the aqueous cleavage of the Ge-Ge bond of Ge(GeH3)2F-GeH3 (a cluster model of germanium) by HF2⁻, 3 further explicit waters, etchant at 1 mol/L, associative path
functional: r2SCAN-D4/SMD//B3LYP-D4
remark: this method missed its lab check; no saddle was found, so a constrained structure stands in for it
G_rel of the 1st TS (forming Ge–F bond, 25 °C, zero at separated reactants): 41.8 kJ mol⁻¹

low-density amorphous structure of InGaZnO4 at 5.53 grams per cubic centimetre, In atom (bonded to 6 O; 2.62 Å from the defect) at interstitial H (charge +1; as a hydroxyl; nearest metals In at 2.6 Å, Ga at 2.6 Å, In at 3.0 Å, Ga at 3.0 Å and Zn at 3.5 Å)
functional: r2SCAN meta-GGA
remark: not checked against measurements; a learned potential made the glass; includes a lasting rearrangement of the glass; without the cell's charged background, about 0.2 eV higher per unit of positive charge; with the core hole its sign may differ
In 1s XPS binding energy shift (initial-state approximation) referenced to the mean of all In sites in the defect-free film: -0.16 eV
In 1s binding energy shift without final-state effects, relative to the same atom in the absence of the defect: -0.21 eV

tetragonal intermetallic WBe12 (I4/mmm), r2SCAN-optimized geometry
functional: r2SCAN + SOC
ρ₀λ product along a (constant mean free path approximation): 30.8 ×10⁻¹⁶ Ω m²
product of bulk resistivity and electron mean free path for current along c, with constant mean free path: 17.6 ×10⁻¹⁶ Ω m²
resistivity-mean free path product ρλ in the constant-λ approximation (from the orientationally averaged conductivity): 24.7 ×10⁻¹⁶ Ω m²

pristine TiN(100), C atom (bonded to 2 H, N and C; one of 2 alike) of intact adsorbed trimethyl(pyrrolidino)silane, θ = 0.86 nm⁻²
functional: r2SCAN ΔSCF on r2SCAN+rVV10 geometries
remark: not checked against measurements; the hole is probably overscreened in this small cell
core-level C 1s binding-energy shift (relative to C bonded to 2 H, N and C in gaseous SiMe3(NC4H8), after adding the adsorbate-free surface's work function): -1.14 eV
final-state (screening) part of the C 1s shift (relative to C bonded to 2 H, N and C in gaseous SiMe3(NC4H8), after adding the adsorbate-free surface's work function): -1.97 eV

atomic I adsorbed on Mo/Si-terminated tetragonal MoSi2(110)
functional: detailed balance with unit sticking on RPBE//rev-vdW-DF2
remark: the same calculation in rev-vdW-DF2 missed its lab check on binding energies
log₁₀ of the desorption rate coefficient in s⁻¹ at 200 °C: -10.6
log₁₀ of the desorption rate coefficient in s⁻¹ at 300 °C: -6.3
log₁₀ of the desorption rate coefficient in s⁻¹ at 400 °C: -3.3

Cr–Co pair (neutral atoms, isolated), lowest electronic state found, relative to the separated-atom limit
functional: scalar-relativistic CCSD(T)
remark: not checked against measurements; less sure, as one determinant describes the pair poorly
interaction energy at a separation of 1.5 Å: 3.299 eV
interaction energy at a separation of 1.6 Å: 1.873 eV
interaction energy at a separation of 1.8 Å: 0.595 eV
interaction energy at a separation of 2 Å: -0.251 eV

a-SiO2 (4.1 OH/nm²), C atom (in C2H5S; bonded to 3 H and C) of the adsorbed product of the step OH* + EtSH → SEt* + H2O, θ = 0.69 nm⁻²
functional: r2SCAN+rVV10
remark: one small patch, and a learned potential made the glass; the surface is metastable, as it has a lower form; the product may have lower forms
C–H bond length: 1.09 angstrom
interatomic distance between bonded C atoms: 1.52 angstrom
vertical distance above the highest heavy atom of the adsorbate-free surface: 1.0 angstrom

the reaction CH2NH* → CH2N* + H* on Ni-terminated δ-Ni2Si(100) (axes b < a < c)
functional: r2SCAN+rVV10//rev-vdW-DF2
remark: the same calculation in rev-vdW-DF2 missed its lab check
transition-state energy relative to the adsorbed reactant: 1.38 eV
TS energy vs. gas-phase reactant: -0.42 eV

Ca-Ti co-doped wurtzite AlN with 12.5% Ca and 12.5% Ti on the cation sites, 0 GPa, Al36Ca6Ti6N48 quasirandom supercell, single configuration
functional: r2SCAN+rVV10
(Z*11 + Z*22)/2 of Al, mean, with axis 3 along c: 2.63 e
mean Z*33 of Al (3 ∥ c): 2.76 e
(Z*11 + Z*22)/2 of Ti, mean, with axis 3 along c: 3.40 e
mean Z*33 of Ti (3 ∥ c): 3.64 e
(Z*11 + Z*22)/2 of Ca, mean, with axis 3 along c: 2.15 e
mean Z*33 of Ca (3 ∥ c): 2.26 e

a shorted capacitor of polar (Pca21) ZrO2 (001) between Si-ended CoSi2(001) electrodes, 8 cation planes thick, fluorite-type CoSi2 strained to fit the film, abrupt single-domain model, polarization counted from cubic fluorite, planes counted from the interface that the polarization points away from
functional: r2SCAN+rVV10
remark: not checked against measurements
average cation Bader charge in cation layer 7: 2.67 e
average cation Bader charge in cation layer 8: 2.30 e

CH3C(O)NCH2* + O* → CH3C(O)NCH* + OH* on Ru(10-15)
functional: r2SCAN+rVV10//rev-vdW-DF2
remark: not checked against measurements
reaction energy with each species adsorbed separately: 0.40 eV

dissociation equilibrium [Fe(C2HO4)(H2O)5]²⁺ ⇄ H⁺ + [Fe(C2O4)(H2O)4]⁺ + H2O in aqueous medium, ligand, in any protonation state: oxalate
functional: PBE0-D3(BJ)/SMD//B3LYP-D4 with no outer waters and a literature proton hydration energy
remark: the same calculation in ωB97M-V/SMD missed its lab check; the method's mean absolute error on like measurements is 4.1 log units
pKa (25 °C): -9.5

gas-phase dissociation ZrCpH2⁻ → ZrH2⁻ + Cp
functional: ωB97M-V//ωB97X-D3(BJ)
remark: not checked against measurements
fragmentation energy at 0 K: 4.67 eV

oxygen-vacancy–sulfur complex near the interface of an amorphous HfO2 film on amorphous InGaZn4O7, z = 0.2 Å into amorphous HfO2, with z = 0 at interface 1
functional: r2SCAN meta-GGA
remark: one site in one model; not checked against measurements
binding energy of S relative to a free S atom (positive if bound), charge state 0 before and after binding: 5.70 eV

H + SiH(CH3)3 → H2 + SiH(CH2)(CH3)2 (abstraction, gas phase)
functional: r2SCAN-D4//ωB97X-D3(BJ)
remark: the same calculation in ωB97M-V missed its lab check on activation energies
Δ‡H at 298 K (doublet PES, referenced to separated reactants): 8.2 kJ mol⁻¹

rhombohedral lead zirconium titanium oxide Pb2ZrTiO6 (R3m), substitutional Cr impurity at the Ti site (Cr_Ti)
functional: HSE06 hybrid DFT
remark: this charge state isn't settled
minimum Cr–O interatomic distance in charge state -1: 2.00 angstrom
off-centre displacement of the Cr atom at charge -1: 0.12 angstrom

gaseous InF2(CH3)
functional: r2SCAN+rVV10
dimerization energy per dimer, negative if bound: -2.22 eV

zinc-blende Si0.5Ge0.5, substitutional Co impurity at the Si site (Co_Si), chemically ordered alloy, total spin moment of 2 μ_B in the -1 charge state and 3 μ_B in the -2 charge state
functional: r2SCAN + one-dimensional multiphonon theory with HSE06 coupling
remark: other routes probably dominate; such values missed their lab check badly, and real capture can be far faster
direct multiphonon electron capture cross-section at room temperature, charge state -1: 1.2e-17 cm²

the gas-phase dissociative ionization e⁻ + RuOBr2 → RuBr2⁺ + O + 2 e⁻
functional: r2SCAN-D4//ωB97X-D3(BJ)
remark: not checked against measurements; a ground state's spin is unsure
thermochemical reaction threshold ΔE(0 K): 13.69 eV

freestanding HfO2 membrane with (001) faces and 6 cation layers, derived from the polar oIII polymorph (Pca2_1), c is the polar axis, 1 O per 26 Å² exchanged for F on each surface (2 F per O), faces assigned from the as-cleaved polarization
functional: r2SCAN on r2SCAN+rVV10 geometries
remark: not checked against measurements; the film left that phase as it relaxed, and what it became depends on the search
surface excess energy per unit area, averaged over the top and bottom surfaces and referenced to the crystal and free HF and H2O at 0 K: -0.005 J/m^2
E_rel w.r.t. bulk monoclinic P21/c, HF(g) and H2O(g) at 0 K: 60.3 meV per cation
vacuum level step across the film (positive-polarization side minus negative-polarization side): -0.14 eV

a-Al2O3 (7.2 OH/nm²), N atom (in C12H33HfN4; bonded to 2 C and Hf; one of 3 alike) of reacted Hf(NEtMe)4 (turned into C12H33HfN4 (with H from the slab, on O)), θ = 0.45 nm⁻²
functional: r2SCAN ΔSCF on r2SCAN+rVV10 geometries
remark: its lab check passed, but had no case like this; one small patch, and a learned potential made the glass; the surface is metastable, as it has a lower form; other products may be lower
nitrogen 1s ionisation energy referred to the adsorbate-free surface's vacuum level after calibration against a single measured line: 402.87 eV

diamond cubic Si (Fd-3m), pair made of a substitutional In atom and a substitutional Sn atom (In_Si–Sn_Si), charge 0, spin 1/2, about C3v symmetry, nucleus: Sn with 3 Si at 2.52 Å and 1 In at 2.80 Å, part of the defect and with the most spin
functional: PBEsol on HSE06 geometries
remark: the isotropic part lacks core polarization
isotropic ¹¹⁹Sn hyperfine coupling constant A_iso: -146 MHz
anisotropic ¹¹⁹Sn hyperfine coupling constant b (A∥ = a + 2b): -189 MHz

amorphous In-Ga-Zn oxide (In:Ga:Zn = 4:1:1), O atom (neighbours Ga at 1.82 Å (which has 4 O), Zn at 1.85 Å (4 O), In at 2.22 Å (4 O); 3.37 Å from the defect) at an O vacancy (charge 0; the missing O was bonded to 3 In and 1 Ga; nearest metals Ga at 1.5 Å, In at 1.8 Å, In at 2.3 Å, In at 2.8 Å and In at 3.8 Å), 1 eV broadening, energy scale calibrated to ZnO's measured peak
functional: r2SCAN with a full core hole
remark: such values missed their lab check; a learned potential made the glass
O K-edge onset energy (σ = 0.25 Mb): 531.82 eV
O K-edge absorption centroid position in the 528–548 eV window: 538.81 eV
O K-edge XANES peak energy (peak 1 of 6): 533.1 eV
O K-edge absorption peak energy (2nd of 6 peaks): 534.9 eV
energy of the 3rd of 6 peaks in the O K-edge XAS spectrum: 536.7 eV
O K-edge XANES peak energy (peak 4 of 6): 538.7 eV

Ca-Zr co-doped wurtzite Al0.75Sc0.25N with 2.08% Ca and 2.08% Zr on the cation sites, unstressed single-domain crystal, disorder represented by a single Al34Sc12ZrCaN48 quasirandom cell
functional: GGA-PBEsol
remark: not checked against measurements
piezoelectric stress coefficient e33: 2.35 C/m2
piezoelectric stress coefficient e31: -0.72 C/m2
piezoelectric stress coefficient e15: -0.30 C/m2
piezoelectric modulus e31,f of a laterally clamped film: -2.10 C/m2